DFT results

| crystal | space group | system | method | remark | result |
|---|---|---|---|---|---|
| Ge4SeS3 | P-1 | Mg on Ge's site, an ordered alloy, on the 2i site with 3 S neighbours at a mean 2.44 Å, in the growth that favours it most, with chemical potentials relative to the elements of -2.93 eV for Mg and 0 eV for Ge | r2SCAN+rVV10 with HSE06 band edges | not checked against measurements | formation energy (charge 0, Fermi level at VBM) 0.97 eV; midgap formation energy 0.97 eV |
| SiO2/Si0.75Ge0.25(110) interface with the Si0.75Ge0.25 strained to Si | - | Si dangling bond (backed by three Si, a centre of the Pb family) near the interface, 0.9 Å into the Si0.75Ge0.25 from interface 1, total charge 0, reaction: Si• + HCl → Si-Cl + H | DFT-HSE06 | one path at one site in one model; not checked against measurements | asymptotic reaction energy (separated reactants to separated products) 0.83 eV |
| amorphous GeSe2 | - | reaction Se-Se + CH3OH → Se-OCH3 + H-Se of one molecule with one Se-Se bond, at one 2.35 Å bond picked as typical, with the attacked Se bonded to 1 Se and 1 Ge, and the leaving Se to 1 Se and 1 Ge at an angle of 97° to the bond, in the product | r2SCAN+rVV10 | a learned potential made the glass | atoms-in-molecules (AIM) charge on the Se undergoing attack 0.22 e; Bader charge q(Se) of the leaving atom -0.20 e; Bader charge of the oxygen from the molecule -1.02 e; Bader effective charge of the H atom that undergoes transfer -0.02 e |
| sublimation 1/2 Ti2(C11H17)2F6(s) → TiC11F3H17(g) (C11H17 has SMILES CCc1c(C)c(C)[c-](C)c1C) | - | crystalline molecular solid, P21/c symmetry, primitive-cell Z = 8 | rev-vdW-DF2 | this method missed its lab check on differences between like compounds; this functional's sublimation energies depend on the pseudopotentials | static sublimation energy without vibrational contributions 106.2 kJ/mol; ΔH_sub(298 K) estimated as ΔE_static − 2RT 101.2 kJ/mol |
| TiSi2 | Cmcm | C hopping between interstitial positions, at the highest-energy saddle point for 3D diffusion, C coordinated by 3 Si and 2 Ti | DFT-r2SCAN | rough, from a coarse k-mesh | relaxation volume ΔV_rel 9.9 Å3 |
| wurtzite GaN | P63mc | Mn on Ga's site next to interstitial Li, in its lowest form at each charge | DD-r2SCAN | not checked against measurements | min eig(Pij), elastic dipole tensor, q = +1, EF − E_VBM = 0 (positive for expansion) 4.8 eV; elastic dipole tensor, middle principal component, q = +1, EF at VBM, positive if the defect expands the lattice 7.3 eV; maximum eigenvalue of the elastic dipole tensor Pij for q = +1 and EF = E_VBM (positive = expansive) 12.2 eV |
| hydroxylated α-Al2O3(0001) surface with 15.3 bridging OH groups per nm² | - | Cl atom (bonded to W; accepting 2 H bonds from O; one of 3 alike) of intact adsorbed WOCl4, 0.73 nm⁻² coverage | r2SCAN+rVV10 | a bond of the surface opens | bonded Cl–W distance 2.35 Å; closest H···acceptor contact distance in hydrogen bonds received from O–H groups 2.16 Å; vertical distance above the highest heavy atom of the adsorbate-free surface 2.8 Å |
| amorphous In-Zn oxide (In:Zn = 1:1) | - | O atom (bonded to 4 Zn; 3.64 Å from the defect) at interstitial H (charge +1; as a hydroxyl; nearest metals Zn at 2.5 Å, Zn at 2.5 Å, In at 2.6 Å, Zn at 2.9 Å and Zn at 2.9 Å) | LAK on r2SCAN geometries | such values missed their lab check; a learned potential made the glass | ¹⁷O quadrupole coupling constant (C_Q) 2.18 MHz |
| amorphous Ga-Zn oxide (Ga:Zn = 1:1) | - | Zn atom (bonded to 4 O; 2.96 Å from the defect) at an O vacancy (charge +2; the missing O was bonded to 2 Ga and 1 Zn; nearest metals Ga at 1.6 Å, Ga at 2.0 Å, Zn at 2.0 Å, Zn at 3.0 Å and Zn at 3.4 Å) | LAK on r2SCAN geometries | such values missed their lab check; a learned potential made the glass; includes a lasting rearrangement of the glass | ⁶⁷Zn NQCC (C_Q) 21.1 MHz |
| CH-covered Al-terminated Ni2Al3(10-11) | - | lateral cell area: 1.21 nm² | r2SCAN+rVV10//rev-vdW-DF2 | not checked against measurements; the surface itself rearranges | E_form per adsorbate (mean, 9.9 nm⁻², reference states CH4(g), H2(g)) 1.27 eV; E_form per adsorbate (mean, 10.8 nm⁻², reference states CH4(g), H2(g)) 1.42 eV |
| 4H-SiC | - | P replacing Si paired with P replacing C (PSi–PC), 4H polytype, charge +1, spin 1/2, on the hexagonal site of C and the quasi-cubic site of Si, about Cs symmetry, nucleus: Si with 4 C at 1.88 to 1.90 Å, 2.78 Å from the atom with the most spin | r2SCAN on HSE06 geometries | this charge is never the stable one | atomic spin population (Voronoi partitioning) 0.043 electrons |
| Mo3Si | Pm-3n | Fe hopping between interstitial positions | optB86b-vdW on r2SCAN geometries | - | magnetic moment of Fe at the transition state 0 Bohr magnetons |
| tetragonal (P42/nmc) HfO2 with Gd on 6.25% of the cation sites and compensating vacancies on 1.56% of the O sites | - | clamped to the polar phase's (111) plane at +3% biaxial strain, in its own lowest orientation, one quasi-random Hf30Gd2O63 cell | DFT-r2SCAN | the same calculation in r2SCAN+rVV10 missed its lab check; the tetragonal cell is distorted, and is tetragonal only on average | ΔE vs. polar Pca21 film -7.1 meV per formula unit |
| diamond cubic Si | Fd-3m | S at a substitutional site paired with S at a substitutional site (SSi–SSi), charge +1, spin 1/2, about D3d symmetry, nucleus: Si with 1 S at 2.30 Å and 3 Si at 2.33 to 2.36 Å, with the most spin, mean of 6 alike | DFT-HSE06 | probably depends on the cell's size; sensitive to the k-mesh; the isotropic part lacks core polarization | Fermi-contact hyperfine coupling a for silicon-29 -15.4 MHz; anisotropic ²⁹Si hyperfine constant b (A∥ = a + 2b) -4.77 MHz |
| the reaction Ir(Me-amd)(CO)2* → Ir(CH3NC(CH3)NCH2)(CO)2* + H* on Ir(111) precovered with 6.2 CH3 per nm² | - | 1.61 nm² cell, Me-amd: N,N'-dimethylacetamidinate | harmonic transition-state theory on RPBE//rev-vdW-DF2 | may be too fast, as any rise to the separated fragments isn't counted; the reactant is unbound in this method, so this means little | log10 k_fwd (s⁻¹) at 200 °C 1.1; log10 k_fwd (s⁻¹) at 300 °C 3.2; log10 k_fwd (s⁻¹) at 400 °C 4.6 |
| Se at the Σ5 (210)/[001] symmetric tilt GB in body-centred cubic Mo | - | Mo substitutional site, 0.5 Å off the boundary plane, 1 solute/0.89 nm² | DFT-r2SCAN | this method missed its lab check | segregation energy ΔE_seg from a bulk Mo substitutional site (negative if bound) -1.86 eV |